First-principles data

formula & system & theory & shortest Si-Ru distance from the solute [Å] & Bader charge of the Si solute [e] & Voronoi volume of the Si solute [Å³] \\
\hline
Si at the [1-100](11-24) STGB in hcp Ru (tilt axis [1-100], boundary plane (11-24)) & site of lowest segregation energy, one solute atom per 0.65 nm² & r²SCAN & 2.27 & 0.99 & 11.4 \\